Calculated properties

When CrFeCuIn (P4mm) (external pressure of 4 GPa) is calculated with DFT (PBEsol) (remark: not the ground state), the relative change in volume ΔV/V<sub>0</sub> is -3.114 %.